Calculated properties

1. gas-phase reaction TeH(NHtBu) → TeH + NHtBu: PBE0-D3(BJ) length of the Te-N bond to the dissociating ligand before dissociation 2.014 Å, total Wiberg-Mayer bond index to the leaving ligand 0.94, relaxed force constant of the dissociating bond 249 N/m, QTAIM charge of the leaving ligand in the reactant -0.41 e, electronic dissociation energy with fragments kept at their geometries in the reactant 231 kJ/mol
2. gas-phase reaction Te(NMe2) → Te + NMe2: PBE0-D3(BJ) length of the Te-N bond to the dissociating ligand before dissociation 1.976 Å, total Wiberg-Mayer bond index to the leaving ligand 1.20, relaxed force constant of the dissociating bond 360 N/m, QTAIM charge of the leaving ligand in the reactant -0.30 e, electronic dissociation energy with fragments kept at their geometries in the reactant 222 kJ/mol
3. the gas-phase reaction Te(NEtMe)2 → Te(NEtMe) + NEtMe: PBE0-D3(BJ) length of the Te-N bond to the dissociating ligand before dissociation 2.003 Å, total Wiberg-Mayer bond index to the leaving ligand 0.88, relaxed force constant of the dissociating bond 264 N/m, QTAIM charge of the leaving ligand in the reactant -0.46 e, electronic dissociation energy with fragments kept at their geometries in the reactant 189 kJ/mol
4. gas-phase reaction Te(NHtBu)2 → Te(NHtBu) + NHtBu: PBE0-D3(BJ) length of the Te-N bond to the dissociating ligand before dissociation 2.007 Å, total Wiberg-Mayer bond index to the leaving ligand 0.90, relaxed force constant of the dissociating bond 249 N/m, QTAIM charge of the leaving ligand in the reactant -0.46 e, electronic dissociation energy with fragments kept at their geometries in the reactant 227 kJ/mol
5. gas-phase reaction Te(NEt2)2 → Te(NEt2) + NEt2: PBE0-D3(BJ) length of the Te-N bond to the dissociating ligand before dissociation 2.024 Å, total Wiberg-Mayer bond index to the leaving ligand 0.87, relaxed force constant of the dissociating bond 229 N/m, QTAIM charge of the leaving ligand in the reactant -0.45 e, electronic dissociation energy with fragments kept at their geometries in the reactant 200 kJ/mol